Computed values

NiPd2Fe in P2/m, pressurized to 8 GPa
functional: DFT (LDA)
magnetic moment per atom: 1.1 μB per atom

TiCl3 (titanium trichloride), ultrathin sheet, εxx = +4%, other strain components zero, x ∥ shortest lattice vector
functional: DFT-PBEsol
magnetic moment per atom: 0.2 μB per atom